Computed values

We ran GLLB-SC on orthorhombic BaSrZnP2 [Cmc21] and found that its calculated lowest direct bandgap is 1.668 eV.

We ran PBEsol on Mg3HgS4 [Cmmm] and found that its calculated lowest direct bandgap is 0.169 eV.

When trigonal Zn3Se2Te [P3m1] is calculated with PBEsol, the calculated lowest direct bandgap is 0.491 eV.

When tetragonal Al5N2As3 [I-4m2] is calculated with PBEsol0, the calculated lowest direct bandgap is 2.787 eV.

As measured, Ga0.8In0.2As (alloy, F-43m) has a band gap of 1.13 eV (film, 300 K, direct, epitaxial single crystal on (100) GaAs, n = 1e17 to 1e18 cm-3, electroreflectance). When InGa4As5 [Imm2] is calculated with r²SCAN+rVV10, the calculated lowest direct bandgap is 0.619 eV.

We ran LDA on cubic LiScPtSn [F-43m] (ε_biax = +3% in the (001) plane, all other strains zero) and found that its calculated lowest direct bandgap is 1.348 eV.

When hexagonal LiBaSb [P-6m2] (fixed LiBaAs cell) is calculated with PBEsol, the calculated lowest direct bandgap is 0.347 eV.

When rhombohedral MgGa2O4 [R3m] is calculated with HSE06, the calculated lowest direct bandgap is 4.366 eV.